| formula | space group | functional | density of electronic states at ε_F [per eV per atom] |
|---|---|---|---|
| Co5RhAl6 | Cmmm, orthorhombic | r²SCAN | 0.19 |
| CeCu2Ge2 | I4/mmm | r²SCAN | 0.31 |
| La2AuO4 | I4/mmm | r²SCAN | 0.060 |
| Mn3Zn22 | C2/m, monoclinic | r²SCAN | 0.25 |
| Ta2MnRh | P4/mmm, tetragonal | r²SCAN | 0.64 |
| Mg2RhTe | Cmcm, orthorhombic | r²SCAN | 0.26 |
| La5Ru2Sb | I4/mcm | r²SCAN | 0.89 |
| Nb3CS3 | P21/m, monoclinic | r²SCAN | 0.30 |
| Sr2AlSnSe5 | Cmc21, orthorhombic | r²SCAN+rVV10 | 0.28 |
| La2RuAgN | P4/mmm, tetragonal | r²SCAN | 0.38 |
| HfNi9Ga2 | P4/mmm | r²SCAN | 0.60 |
| Mg6RhPt2 | P-3m1, trigonal | r²SCAN | 0.42 |
| RhPt2Zn3 | P4/mmm, tetragonal | r²SCAN | 0.20 |
| MgIrCuSn | F-43m, cubic | r²SCAN | 0.38 |
| Mg8RuPt2 | Immm, orthorhombic | r²SCAN | 0.41 |
| FeCu3Zn4 | P4/mmm | r²SCAN | 0.32 |